With hybrid DFT (HSE06), we obtain for Sb2O3(TeO3) (P21) a theoretical band gap Eg of 4.2 eV.

With a learned potential, on a structure that the potential relaxed and DFT didn't, we obtain for YAlSn (Cmcm) a V_MLIP (MLIP-relaxed geometry, not DFT-relaxed) of 23.14 Å3/atom, a MLIP formation energy (MLIP-relaxed structure, no DFT relaxation) of -0.588 eV per atom and a MLIP energy above competing phases (MLIP-relaxed structure, no DFT relaxation) of 49 meV/atom.

Calculations on rhombohedral Rb2H (R-3m, No. 166) with r2SCAN+rVV10 yield a lowest plasma energy Ep over electric-field directions of 0.74 eV, a planar-surface αs of 64 %, a plasmonic figure of merit −ε′/ε″ at 1064 nm of 0.00, an optical reflectivity at a wavelength of 1064 nm of 65 %, a T_vis (daylight, 10 nm thick film) of 87 % and a 1064 nm reflectivity contrast between light polarizations of 48 points.

Calculations on CsAuP (Cmce) with r2SCAN+rVV10 yield a min ω_opt(Γ) of 37 cm^-1 and a highest optical phonon frequency for q → 0 including the nonanalytic term of 421 cm^-1.

With r2SCAN+rVV10, we obtain for tetragonal CsHgCl3 (P4/mbm, No. 127) a DOS effective mass of electrons mde of 0.68 mₑ, a smallest principal value of the conduction-band effective mass tensor of 0.53 mₑ, an effective electron mass mn* in the direction of largest mass of 0.66 mₑ, a splitting between the lowest and next conduction bands at the conduction band minimum of 3.84 eV, a m*_DOS,h of 0.93 mₑ and an effective hole mass mh* along the direction of smallest mass of 0.63 mₑ.

With r2SCAN+rVV10, we obtain for RbAu2NbS4 (I222) a magnetic moment per atom of 0.0 μ_B/atom.

Calculations on SrPdN (P63/mmc) with DFT (r2SCAN) yield a magnetic moment per atom of 0.0 μ_B/atom.

With a fit to the RPA's screening (on r2SCAN's bands), we obtain for trigonal LuAgCd3Se5 (P3m1, No. 156) a reciprocal screening length of 1.20 Å⁻¹.

Calculations on cubic strontium tin oxide with hybrid DFT (HSE06) yield a ΔHf of -2.2 eV per atom.

With DFT (r2SCAN), we obtain for orthorhombic MgZnSi2O6 (Pbca, No. 61) a volume of 11 Å3/atom.

With DFT (r2SCAN), we obtain for hexagonal MoTc2PH2 (P-6m2, No. 187) a ΔHf of -0.3 eV per atom.

With DFT (r2SCAN), we obtain for tetragonal CaCdGe2N4 (I-4, No. 82) a volume of 13 Å3/atom.

With an independent-particle absorption spectrum (r2SCAN+D4, shifted to HSE06's gap), we obtain for paraelectric antimony sulphoiodide an independent-particle electronic dielectric constant of 9.18, a zero-frequency birefringence at the independent-particle level of 0.638, a static refractive index in the independent-particle approximation of 3.03 and a theoretical absorption onset offset E_onset − Eg of 0.16 eV. When SbSI (phase not stated) is measured, the electronic permittivity is 10 (along c, 295 K) and the refractive index is 2.7 (least principal value).

Calculations on tetragonal Pd5HgSe (P4/mmm, No. 123) with DFT (r2SCAN) yield a volume of 17 Å3/atom.

Calculations on LuCuSi (P63mc) with DFT-PBEsol yield a mass per unit volume of 8.88 g/cm3 and an electronic DOS g(EF) of 0.18 per eV per atom.

Calculations on rhombohedral bismuth orthoborate (BiBO3) (R-3c, No. 167) with DFT (r2SCAN) yield a maximum eigenvalue of the hole effective-mass tensor of 1.02 mₑ, a splitting between the top two valence bands at the VBM of 2.03 eV, a minimum interband spacing to the next-higher band over near-edge electron states of 0.63 eV and a minimum splitting between the top two valence bands near the VBM of 1.93 eV.